Calculated properties

Compound & Space group & System & Method & Result \\
\hline
potassium thallium iodide (KTlI2) & P-3m1, trigonal & - & DFT-LDA & elastic modulus C13 16.31 GPa; elastic modulus C33 27.53 GPa; elastic modulus C44 14.64 GPa \\
Cu2HgHfS4 & I-42m & - & DFT (PBEsol) & elastic modulus C13 71.35 GPa; elastic modulus C33 99.98 GPa; elastic modulus C44 16.60 GPa; Poisson's ratio (Hill) 0.407; polycrystalline longitudinal sound velocity 3.962 km s⁻¹; transverse wave speed c_T in a polycrystalline solid 1.565 km s⁻¹ \\
MgZnSe2 & P3m1 & - & DFT (PBE) & elastic modulus C13 31.36 GPa; elastic modulus C33 91.50 GPa; elastic modulus C44 16.13 GPa; Poisson's ratio (Hill) 0.326; polycrystalline longitudinal sound velocity 4.321 km s⁻¹; transverse wave speed c_T in a polycrystalline solid 2.196 km s⁻¹ \\
SnSiC2 & P63mc, hexagonal & - & DFT (PBE) & elastic modulus C13 55.14 GPa; elastic modulus C33 396.4 GPa; elastic modulus C44 91.75 GPa \\
Sc2Ge2S5 & P-3m1, trigonal & - & DFT-LDA & elastic modulus C13 26.00 GPa; elastic modulus C33 76.00 GPa; elastic modulus C44 19.40 GPa \\
hafnium telluride (HfTe2) & P-3m1, trigonal & - & PBE+D3(BJ) & elastic modulus C13 13.93 GPa; elastic modulus C33 55.38 GPa; elastic modulus C44 22.60 GPa; Poisson's ratio (Hill) 0.188 \\
TiNbRu2 intermetallic & P4/mmm, tetragonal & - & DFT (PBEsol) & elastic modulus C13 195.6 GPa; elastic modulus C33 342.8 GPa; elastic modulus C44 92.94 GPa; Poisson's ratio (Hill) 0.333; polycrystalline longitudinal sound velocity 6.183 km s⁻¹; transverse wave speed c_T in a polycrystalline solid 3.093 km s⁻¹ \\
lithium tantalum niobium oxide (Li2TaNbO6) & R-3, rhombohedral & - & DFT (PBE) & elastic modulus C13 97.84 GPa; elastic modulus C33 275.6 GPa; elastic modulus C44 111.0 GPa; Poisson's ratio (Hill) 0.220; polycrystalline longitudinal sound velocity 6.840 km s⁻¹; transverse wave speed c_T in a polycrystalline solid 4.097 km s⁻¹ \\
hafnium tungsten carbide (HfWC) & P3m1, trigonal & - & vdW-DF2 & elastic modulus C13 124.0 GPa; elastic modulus C33 419.3 GPa; elastic modulus C44 101.5 GPa; Poisson's ratio (Hill) 0.285; polycrystalline longitudinal sound velocity 5.077 km s⁻¹; transverse wave speed c_T in a polycrystalline solid 2.783 km s⁻¹ \\
B2NP & R3m, rhombohedral & - & GFN1-xTB (tight binding) & elastic modulus C13 93.99 GPa; elastic modulus C33 579.8 GPa; elastic modulus C44 161.2 GPa \\
Al3PAs2 & I-4m2, tetragonal & - & DFT (PBE) & elastic modulus C13 52.85 GPa; elastic modulus C33 110.2 GPa; elastic modulus C44 54.01 GPa; Poisson's ratio (Hill) 0.256; empirical-model Hv 6.370 GPa; polycrystalline longitudinal sound velocity 6.333 km s⁻¹ \\
indium gallium sulfide (InGaS2) & P-6m2, hexagonal & - & optB88-vdW & elastic modulus C13 11.00 GPa; elastic modulus C33 32.01 GPa; elastic modulus C44 10.25 GPa; Poisson's ratio (Hill) 0.244 \\
In2ClI & P4/mmm, tetragonal & - & DFT (PBE) & elastic modulus C13 6.94 GPa; elastic modulus C33 32.42 GPa; elastic modulus C44 2.91 GPa; Poisson's ratio (Hill) 0.333 \\
lanthanum yttrium aluminum oxide (LaYAl2O6) & P-3m1, trigonal & - & DFT (PBEsol) & elastic modulus C13 146.2 GPa; elastic modulus C33 271.5 GPa; elastic modulus C44 116.2 GPa; Poisson's ratio (Hill) 0.330; polycrystalline longitudinal sound velocity 7.122 km s⁻¹; transverse wave speed c_T in a polycrystalline solid 3.588 km s⁻¹ \\
Al2PAs & R3m, rhombohedral & - & DFT-LDA & elastic modulus C13 43.76 GPa; elastic modulus C33 158.8 GPa; elastic modulus C44 38.61 GPa \\
niobium phosphide (NbP) & P-6m2, hexagonal & on the lattice of WP & DFT (PBEsol) & elastic modulus C13 246.0 GPa; elastic modulus C33 535.8 GPa; elastic modulus C44 260.3 GPa; Poisson's ratio (Hill) 0.296; polycrystalline longitudinal sound velocity 7.975 km s⁻¹; transverse wave speed c_T in a polycrystalline solid 4.293 km s⁻¹ \\
gallium aluminum phosphide (Ga2AlP3) & P3m1, trigonal & - & DFT (PBEsol) & elastic modulus C13 42.32 GPa; elastic modulus C33 171.4 GPa; elastic modulus C44 44.40 GPa \\
CdZn3S3Se & R3m & - & DFT (PBEsol) & elastic modulus C13 44.28 GPa; elastic modulus C33 119.7 GPa; elastic modulus C44 23.48 GPa; Poisson's ratio (Hill) 0.330; polycrystalline longitudinal sound velocity 4.750 km s⁻¹; transverse wave speed c_T in a polycrystalline solid 2.392 km s⁻¹ \\
MgPbSeTe & R3m, rhombohedral & - & DFT (PBE) & elastic modulus C13 32.14 GPa; elastic modulus C33 70.43 GPa; elastic modulus C44 27.22 GPa; Poisson's ratio (Hill) 0.281; polycrystalline longitudinal sound velocity 3.444 km s⁻¹; transverse wave speed c_T in a polycrystalline solid 1.901 km s⁻¹ \\
AuNiBi2 intermetallic & P-3m1, trigonal & - & vdW-DF-C09 & elastic modulus C13 72.74 GPa; elastic modulus C33 138.3 GPa; elastic modulus C44 38.27 GPa; Poisson's ratio (Hill) 0.368; polycrystalline longitudinal sound velocity 3.224 km s⁻¹; transverse wave speed c_T in a polycrystalline solid 1.472 km s⁻¹ \\
hafnium titanium nitride (HfTiN2) & P4/mmm, tetragonal & - & r2SCAN meta-GGA & elastic modulus C13 119.7 GPa; elastic modulus C33 634.5 GPa; elastic modulus C44 149.3 GPa; Poisson's ratio (Hill) 0.237; polycrystalline longitudinal sound velocity 7.344 km s⁻¹; transverse wave speed c_T in a polycrystalline solid 4.310 km s⁻¹ \\
Li2KBN2 & I4/mmm, tetragonal & - & DFT-LDA & elastic modulus C13 41.15 GPa; elastic modulus C33 109.2 GPa; elastic modulus C44 19.34 GPa \\
strontium silicide (SrSi2) & P-3m1, trigonal & - & WC & elastic modulus C13 31.88 GPa; elastic modulus C33 69.17 GPa; elastic modulus C44 45.22 GPa; Poisson's ratio (Hill) 0.249; polycrystalline longitudinal sound velocity 5.492 km s⁻¹; transverse wave speed c_T in a polycrystalline solid 3.173 km s⁻¹ \\
vanadium tungsten nitride (VWN2) & P-3m1, trigonal & - & DFT-LDA & elastic modulus C13 220.2 GPa; elastic modulus C33 908.0 GPa; elastic modulus C44 301.4 GPa; Poisson's ratio (Hill) 0.240; polycrystalline longitudinal sound velocity 7.828 km s⁻¹; transverse wave speed c_T in a polycrystalline solid 4.580 km s⁻¹ \\